formula  space group  system  functional  remark  result
orthorhombic (Pca2_1) Hf0.5Zr0.5O2(001) ferroelectric capacitor with Ti-terminated TiN(111) electrodes at zero bias  -  8 cation planes thick, ordered alloy, rock-salt TiN strained to fit the film, abrupt single-domain model, polarization counted from cubic fluorite, with Y in place of all the outermost cations and 1/2 O removed for each outermost cation at its top interface, polarized away from the top interface  r2SCAN+rVV10  not checked against measurements; the film became distorted at an interface  zero-field Pz of the mid-film structure (cubic fluorite reference) 40.1 μC/cm²; D at the film center 36.3 μC/cm²; out-of-plane strain at the film centre with respect to bulk constrained to the same in-plane lattice 0.4 %; average out-of-plane polar cation–anion displacement in the bulk 0.29 Å
argutite (germanium(IV) oxide)  -  W substitutional on Ge (W(Ge)), net spin 1 μB at charge +1 and 2 μB at charge 0  DFT-HSE06  such energies were too low in their lab check  vertical photoionization energy for electron emission from charge state 0 1.25 eV; vertical emission energy for radiative hole capture at charge state 0 2.52 eV
elementary step SiH2I2* → SiHI2* + H* on the Si termination of TaSi2(10-12) at 15.7 nm⁻² F precoverage  -  1.53 nm² cell  harmonic transition-state theory on r2SCAN+rVV10//rev-vdW-DF2  the same calculation in rev-vdW-DF2 missed its lab check on clean surfaces' barriers; the surface itself rearranges; it may split as it lands; the layer has a lower arrangement that the search missed; the layer rearranges into a lower form than its reference; the search may have missed a lower arrangement of the layer; may include a further rebuilding of the surface  log10(kf/s⁻¹) at 200 °C -0.1; log10(kf/s⁻¹) at 300 °C 2.1; log10(kf/s⁻¹) at 400 °C 3.6
substitutional C on the Si site with added F near the SiO2/4H-SiC{0001} interface  -  0.8 Å into the 4H-SiC from interface 1, the Si face, (0001), of 4H-SiC against SiO2  DFT-HSE06  one site in one model; this method missed its lab check  +1/0 CTL referenced to the 4H-SiC VBM 1.45 eV
P-4m2 InAlP2 doped with 1.4×10²¹ cm⁻³ C (12.5% of the Al sites)  -  ordered alloy, periodic array of neutral dopants, at the undoped r2SCAN lattice, site symmetry m, no spin-orbit coupling  HSE06 on r2SCAN geometries  not checked against measurements; another form is close in energy, and other methods may prefer it; one dopant per cell can't show mixed charge states  number of free carriers each dopant contributes to the host bands 0.00
reaction 2.362 W(s) + CH3CH2OH(g) → 0.02128 W17O47(s) + 2 WC(s) + 3 H2(g)  -  -  rev-vdW-DF2  not checked against measurements  electronic energy of reaction -1.23 eV; ΔrG at 200 °C, pi = 1 bar for every gas -2.70 eV; ΔrG at 300 °C, pi = 1 bar for every gas -2.87 eV; ΔrG at 400 °C, pi = 1 bar for every gas -3.05 eV
Si-O bond breaking by H3PO4(aq) in SiO2 modeled as a Si(OH)3-OSiH3 cluster  -  4 further explicit waters, etchant at 1 mol/L, associative path  r2SCAN-D4/SMD//B3LYP-D4  this method missed its lab check; the change with temperature is unreliable  log10 of the Eyring rate constant per bond (s⁻¹) at 80 °C and 1 M etchant 2.6; log10 of the Eyring rate constant per bond (s⁻¹) at 160 °C and 1 M etchant 2.3
first intermediate in the aqueous cleavage of the Si-N bond of Si(NHSiH3)F2-NHSiH3 (a cluster model of silicon nitride) by OH⁻ with N(CH3)4⁺  -  3 further explicit waters, etchant at 1 mol/L, its parts already together, associative path; at this point: adduct  B3LYP-D4/C-PCM  -  distance between the central Si and the leaving N 1.755 Å; new-bond length d(Si–O) 1.695 Å; angle between the newly formed bond and the leaving-group bond 118 °
clean Ge(100)-p(2×2) with buckled dimers  -  band of the C-H stretch of CH3 bonded to N (the lower in wavenumber of 2 such; one mode per cell) at the reacting site after the step SiMe3(NMe2) → SiMe3* + NMe2*, 1.3 nm² cell  r2SCAN+rVV10  the product may have lower forms  ω_harm 2903 1/cm; anharmonicity-corrected wavenumber (Morse model) 2772 1/cm; harmonic wavenumber after deuteration (H → D) 2094 1/cm
a perfect crystal of fcc Cu  -  pulled normal to (114) at 0 K with the lateral lattice held and no shear, in its smallest cell, which allows no slip  DFT-r2SCAN  -  average of the two in-plane normal stresses at the normal-stress maximum, tension positive 16.2 GPa
monoclinic ZrO2  P21/c  N on O's site next to Nb on Zr's site, charge -1, spin 1/2, on the O site with 4 Zr at a mean 2.21 Å, about C1 symmetry, nucleus: O with 3 Zr at 2.16 to 2.26 Å and 1 Nb at 2.20 Å, 2.2 Å from the atom with the most spin  PBEsol on HSE06 geometries  -  a_iso(¹⁷O) 1.53 MHz; ¹⁷O anisotropic hfi parameter (A∥ − a)/2 -3.67 MHz; nuclear quadrupole coupling constant of ¹⁷O -1.05 MHz; atomic spin population (Voronoi partitioning) 0.039 electrons
one Ti adatom at the A step of Pt(111), the step with a square microfacet  -  -  transition-state theory on RPBE with PBEsol's prefactor  the same calculation in r2SCAN+rVV10 missed its lab check on barriers; the prefactor is assumed, and may be tenfold off; only a scale, as the barrier is under 3 kT  interlayer mass-transport rate per path, exchange mechanism, downward, at 100 °C 2.5e+11 s⁻¹; interlayer mass-transport rate per path, exchange mechanism, downward, at 250 °C 5.6e+11 s⁻¹; interlayer mass-transport rate per path, exchange mechanism, downward, at 400 °C 8.7e+11 s⁻¹